Within r2SCAN meta-GGA, La12RhIr6 (space group R-3) is found to have a DOS(E$_F$) (with SOC) of 0.64 per eV per atom and a cohesive energy with SOC of 5.41 eV atom⁻¹. tetragonal Al$_4$Ag$_8$Ca (space group I4/mmm, tetragonal) was studied in r2SCAN meta-GGA, where its interband ε$_2$ at 3 eV equals 8.3 and its interband ε$_2$ at 5 eV equals 4.8. Within r2SCAN meta-GGA, Ca3Ge3Si (space group C2/m) is found to have an interband ε$_2$ at 0.5 eV of 29, an interband ε$_2$ at 0.75 eV of 27, an interband ε$_2$ at 1 eV of 23, an interband ε$_2$ at 1.25 eV of 21, an interband ε$_2$ at 1.5 eV of 16 and an interband ε$_2$ at 2 eV of 12. Within r2SCAN meta-GGA, rhombohedral Pt$_2$Ti$_5$C$_3$ (space group R$\bar{3}$m, rhombohedral) is found to have a modulus of rigidity (G) of 87.0 GPa, an elastic modulus of 230 GPa, a transverse contraction ratio of 0.32, a ρ of 8.83 g/cm^3, a modulus of hydrostatic compression of 216 GPa and an A^U of 0.17.